Computed values

When the Σ29 (730)[001] symmetric tilt grain boundary in bcc Mo is calculated with r²SCAN (remark: this method missed its lab check), the excess energy of the grain boundary per unit area is 2.242 J m⁻² and the ΔV/A is 0.25 Å.
When Σ5 (310)[001] STGB in fcc Rh is calculated with PBEsol (remark: the same calculation in r2SCAN missed its lab check), the excess energy of the grain boundary per unit area is 1.631 J m⁻².
When the fcc Ag Σ25(430)[001] STGB is calculated with RPBE (remark: the same calculation in r2SCAN missed its lab check; may depend on the cell's size), the excess energy of the grain boundary per unit area is 0.338 J m⁻².
We ran PBEsol on the (105)[010] symmetric tilt grain boundary in C11b MoSi2 (remark: not checked against measurements) and found that its excess energy of the grain boundary per unit area is 1.645 J m⁻².
We ran r²SCAN on the Σ59 (553)[1-10] symmetric tilt grain boundary in rock-salt MgO (remark: not checked against measurements) and found that its excess energy of the grain boundary per unit area is 2.402 J m⁻² and its ΔV/A is 0.52 Å.
We ran HSE06 on the Σ77 (8-23)[11-2] symmetric tilt grain boundary in diamond-cubic Si (remark: not checked against measurements) and found that its excess energy of the grain boundary per unit area is 0.777 J m⁻².
We ran r²SCAN on the (011) twin boundary in monoclinic HfO2 (remark: not checked against measurements; may depend on the cell's size) and found that its excess energy of the grain boundary per unit area is 0.724 J m⁻² and its ΔV/A is -0.14 Å.
We ran RPBE on the asymmetric 45.0° grain boundary (4 -4 1)/(-1 -14 10) (Σ99) in CsCl-type NiAl (remark: not checked against measurements) and found that its excess energy of the grain boundary per unit area is 1.14 J m⁻².
We ran r²SCAN on the Σ27 (552)[1-10] symmetric tilt grain boundary in CsCl-type RuAl (remark: not checked against measurements) and found that its excess energy of the grain boundary per unit area is 1.704 J m⁻² and its ΔV/A is 0.40 Å.
When Ru (hcp) bicrystal with a (10-12) symmetric tilt boundary, rotation axis [1-210] is calculated with RPBE (remark: the same calculation in r2SCAN missed its lab check), the excess energy of the grain boundary per unit area is 0.877 J m⁻².
We ran PBEsol on the Σ65 (810)[001] symmetric tilt grain boundary in fcc Ir (remark: the same calculation in r2SCAN missed its lab check) and found that its excess energy of the grain boundary per unit area is 2.031 J m⁻².
We ran RPBE on the (41-53) twin boundary of WC-structured MoP (remark: not checked against measurements) and found that its excess energy of the grain boundary per unit area is 1.741 J m⁻².